DFT results

| Crystal | Space group | System | Theory | Result |
|---|---|---|---|---|
| rhombohedral InBi$_{2}$ScO$_{6}$ | R3 | bismuth-site tin (site 2 of 2), 1 in 8 | PET-OMat-S (machine-learned potential) | substitutional energy 0.36 eV |
| YScCTe | P63mc | neutral C interstitial, 32-atom cell, from the pure elements | PBEsol | defect formation enthalpy ΔH$_{f}$ 0.61 eV |
| Sc6InGaAl4N12 | Cm | - | r2SCAN | volume per atom 12.9 Å³/atom |
| tetragonal CdCs$_{2}$GeS$_{4}$ | I$\bar{4}$ | - | MACE-MPA-0 (machine-learned potential) | bulk elastic modulus 23 GPa |
| cubic ordered Mg$_{0.25}$Cd$_{0.75}$Se | P$\bar{4}$3m | - | PBEsol | hole effective mass (harmonic mean over directions) 0.242 m0; alloy formation enthalpy from the F$\bar{4}$3m parent compounds CdSe and MgSe 2.068 meV atom⁻¹ |
| Ta2Co3Ni3Al4 | I4/mmm | - | MACE-MPA-0 (machine-learned potential) | isotropic aggregate V$_{S}$ 2.972 km s⁻¹; Debye temperature (elastic) 424.9 K |
| monoclinic Sn$_{2}$Hg$_{2}$Ag$_{4}$SOTe$_{6}$ | Cm | - | SevenNet-0 (machine-learned potential) | Debye temperature (elastic) 88.67 K |
| CdZn4S2Se3 | Imm2 | - | PET-OMat-S (machine-learned potential) | G$_{VRH}$ 25.94 GPa; E$_{VRH}$ 67.63 GPa; polycrystalline Poisson's ratio ν (Hill average) 0.303; isotropic aggregate V$_{P}$ 4.377 km s⁻¹; isotropic aggregate V$_{S}$ 2.325 km s⁻¹; Debye temperature (elastic) 270.6 K |
| tetragonal SnGa$_{4}$Zn$_{3}$Ca$_{2}$ | P$\bar{4}$m2 | neutral tin antisite on the calcium site, 30-atom cell | EV93 | D(E) averaged from about 0.4 eV below to about 0.4 eV above E$_{F}$ 0.260 states/eV per atom |
| MgIn7La4Pt2Li2 | P1 | - | PBEsol | heat of formation -0.56 eV atom⁻¹ |
| 6H-Ta$_{2}$Ba$_{4}$O$_{9}$ | P6$_{3}$/m | - | HSE06 | calculated largest energy gap near the Fermi level 5.614 eV; calculated gap between the highest occupied and lowest unoccupied levels 5.614 eV |
| Zn$_{5}$Sc$_{4}$Sr | - | (110) thin film, about 7 Å thick (on the ordered crystal's own axes), with Na for the outermost Sr | PBEsol | calculated energy gap 0.00 eV |
| tetragonal ordered Ba$_{0.5}$Sr$_{0.5}$O | P4/mmm | - | PBEsol | G$_{VRH}$ 45.76 GPa; E$_{VRH}$ 116.2 GPa; C11 143.0 GPa; C12 59.72 GPa; C13 49.27 GPa; C33 154.9 GPa |
| trigonal InSiTe$_{3}$ | P$\bar{3}$1m | indium-site strontium, 25% Sr | HSE06+D3(BJ) | calculated largest energy gap near the Fermi level 0.870 eV; calculated gap between the highest occupied and lowest unoccupied levels 0.000 eV |
| orthorhombic SnHgLa$_{4}$AgMg | Pmmm | - | PBEsol | bulk elastic modulus 49 GPa |
| rhombohedral Ni$_{2}$Pd$_{3}$Co$_{2}$ | R3m | - | SevenNet-l3i5 (machine-learned potential) | C44 54.33 GPa; polycrystalline Poisson's ratio ν (Hill average) 0.347; isotropic aggregate V$_{P}$ 5.255 km s⁻¹; isotropic aggregate V$_{S}$ 2.542 km s⁻¹; Debye temperature (elastic) 360.8 K |